DFT results

compound & case & functional & remark & result \\
\hline
aqueous reaction of H3PO4 with TaO(OH)2-NHTaO(OH)2 (a model cluster for the oxidised surface of tantalum nitride) that breaks the Ta–N bond & plus 3 explicit H2O, etchant conc. 1 M, route beginning with attachment of the incoming group to the metal & LC-ωPBE-D3(BJ)/SMD//B3LYP-D4 & this method missed its lab check; the change with temperature is unreliable; the metal has fewer neighbors than in many solids, so may react far more easily than its film; the metal may hold too few waters; ωB97M-V's barriers on metals are below measured ones; forms with a further bridge, which can be much lower, were left out & log10 of the pseudo-first-order Eyring rate constant per bond in s⁻¹ at 80 °C and 1 mol/L etchant 1.9; log10 of the pseudo-first-order Eyring rate constant per bond in s⁻¹ at 160 °C and 1 mol/L etchant 4.0 \\
the aqueous cleavage of the Ge-Si bond of Ge(OH)3-SiH3 (a cluster model of SiGe) by HF & 3 further explicit waters, etchant at 1 mol/L, associative path & LC-ωPBE-D3(BJ)/SMD//B3LYP-D4 & this method missed its lab check; the change with temperature is unreliable; ωB97M-V's barriers for Ge and SiGe are far above those from measured etch rates & log10 of the pseudo-first-order Eyring rate constant per bond in s⁻¹ at 80 °C and 1 mol/L etchant -15.5 \\
the aqueous cleavage of the B-F bond of [BF3-F]⁻ by acid hydrolysis with H3O⁺ & 3 further explicit waters, etchant at 1 mol/L, direct path with no adduct & ωB97M-V/C-PCM//B3LYP-D4 & this method missed its lab check; the change with temperature is unreliable & log10 of the pseudo-first-order Eyring rate constant per bond in s⁻¹ at 80 °C and 1 mol/L etchant -4.2; log10 of the pseudo-first-order Eyring rate constant per bond in s⁻¹ at 160 °C and 1 mol/L etchant -2.3 \\
reaction Si(OH)2F-OH + HF + H3O⁺ (Si–O cleavage, aq) & associative mechanism, 3 additional explicit waters, preformed etchant complex at 1 mol/L & ωB97M-V/C-PCM//B3LYP-D4 & this method missed its lab check; the change with temperature is unreliable & lg(k/s⁻¹) per bond from Eyring theory at 80 °C and c(preassociated etchant) = 1 mol/L 3.1 \\